DFT results

Q: What does HSE03 give for Cu2Ag7 [P-31m] (at 12 GPa)?
A: The near-Fermi-level density of states (DOS, window half-width ≈ 0.2 eV) is 0.199 states/eV per atom.

Task: estimate the DFT (r2SCAN) result for Cu3Bi [I4/mmm].
Answer: near-Fermi-level density of states (DOS, window half-width ≈ 0.2 eV) 0.326 states/eV per atom and Fermi velocity averaged over the Fermi surface 9.025 10⁵ m/s

Task: estimate the MGGAC result for AuCu6In [P-6m2].
Answer: near-Fermi-level density of states (DOS, window half-width ≈ 0.2 eV) 0.213 states/eV per atom

Task: estimate the DFT (PBEsol) result for Cu3AlTe4 [I-42m] (-1% uniaxial strain along [001]).
Answer: near-Fermi-level density of states (DOS, window half-width ≈ 0.2 eV) 0.591 states/eV per atom, E_strain 0.205 meV/atom and stress along the uniaxial loading direction (positive for tension) -0.218 GPa

Task: estimate the DFT (PBEsol) result for VRuPdSi3 [Pmm2] (in the VRuCoSi3 lattice).
Answer: near-Fermi-level density of states (DOS, window half-width ≈ 0.2 eV) 0.439 states/eV per atom

Task: estimate the DFT (r2SCAN) result for PtPd3Co4 [I4/mmm].
Answer: near-Fermi-level density of states (DOS, window half-width ≈ 0.2 eV) 0.852 states/eV per atom, spin polarization near the Fermi level -64.42 % and maximum local spin moment 2.128 μ_B

Task: estimate the LAK result for In2GaSbN4 [Amm2] (in the In2GaAlN4 lattice).
Answer: near-Fermi-level density of states (DOS, window half-width ≈ 0.2 eV) 0.231 states/eV per atom

Task: estimate the DFT (LDA) result for Pt5Cu [Amm2].
Answer: near-Fermi-level density of states (DOS, window half-width ≈ 0.2 eV) 1.567 states/eV per atom

Task: estimate the DFT (r2SCAN) result for Gd2Pd6In [P-3m1] (-1.5% uniaxial deformation along [0001]) (remark: doubtful).
Answer: near-Fermi-level density of states (DOS, window half-width ≈ 0.2 eV) 0.354 states/eV per atom

Task: estimate the DFT (LDA) result for CaZnGa3 [I-4m2].
Answer: near-Fermi-level density of states (DOS, window half-width ≈ 0.2 eV) 0.191 states/eV per atom

Task: estimate the EV93 result for MnNi2Al [Cmmm] (in the MnPt2Al lattice).
Answer: near-Fermi-level density of states (DOS, window half-width ≈ 0.2 eV) 0.485 states/eV per atom, Fermi velocity averaged over the Fermi surface 4.667 10⁵ m/s, spin polarization near the Fermi level 3.71 % and maximum local spin moment 3.744 μ_B

Q: What does DFT (LDA) give for NbSnSe4 [C2/m]?
A: The near-Fermi-level density of states (DOS, window half-width ≈ 0.2 eV) is 0.439 states/eV per atom.

Task: estimate the BEEF-vdW result for Mg2La3Sn [Cmmm] (+1.2% uniaxial deformation along [010]).
Answer: near-Fermi-level density of states (DOS, window half-width ≈ 0.2 eV) 1.020 states/eV per atom, E_strain 0.343 meV/atom and stress along the uniaxial loading direction (positive for tension) 0.308 GPa

Q: What does HSEsol give for L10 AuCu [P4/mmm] (-0.8% uniaxial strain along [110])?
A: The near-Fermi-level density of states (DOS, window half-width ≈ 0.2 eV) is 0.232 states/eV per atom.

Q: What does DFT (LDA) give for RuIr8 [I4/mmm]?
A: The near-Fermi-level density of states (DOS, window half-width ≈ 0.2 eV) is 0.856 states/eV per atom.

Q: What does N12 give for Co5Pd2 [C2/m]?
A: The near-Fermi-level density of states (DOS, window half-width ≈ 0.2 eV) is 1.029 states/eV per atom, the spin polarization near the Fermi level is -74.16 % and the maximum local spin moment is 1.692 μ_B.

Q: What does DFT (r2SCAN) give for BiFe2AlO6 [P4/mmm]?
A: The near-Fermi-level density of states (DOS, window half-width ≈ 0.2 eV) is 0.298 states/eV per atom, the spin polarization near the Fermi level is -19.75 % and the maximum local spin moment is 3.396 μ_B.

Q: What does DFT (r2SCAN) give for MgCo2O3 [Cmmm]?
A: The near-Fermi-level density of states (DOS, window half-width ≈ 0.2 eV) is 0.635 states/eV per atom, the spin polarization near the Fermi level is -74.11 % and the maximum local spin moment is 2.187 μ_B.

Q: What does DFT (r2SCAN) give for Nb2Ru [I4/mcm]?
A: The near-Fermi-level density of states (DOS, window half-width ≈ 0.2 eV) is 1.001 states/eV per atom.

Q: What does hybrid DFT (HSE06) give for SrTlO3 [Pm-3m]?
A: The near-Fermi-level density of states (DOS, window half-width ≈ 0.2 eV) is 0.126 states/eV per atom.

Q: What does DFT (PBEsol) give for CaCoSb2 [P4/nmm] (under 6 GPa)?
A: The near-Fermi-level density of states (DOS, window half-width ≈ 0.2 eV) is 0.540 states/eV per atom, the spin polarization near the Fermi level is 12.71 % and the maximum local spin moment is 0.534 μ_B.

Q: What does SG4 give for Ba2CuPd3Zn4 [C222]?
A: The near-Fermi-level density of states (DOS, window half-width ≈ 0.2 eV) is 0.469 states/eV per atom.

Q: What does N12 give for Sc4Ir2Zn [R-3m]?
A: The near-Fermi-level density of states (DOS, window half-width ≈ 0.2 eV) is 0.750 states/eV per atom.

Q: What does DFT (r2SCAN) give for alpha-Sn (+3% shear deformation between [001] and [110])?
A: The near-Fermi-level density of states (DOS, window half-width ≈ 0.2 eV) is 0.041 states/eV per atom, the E_strain is 3.034 meV/atom and the τ_shear is 0.905 GPa.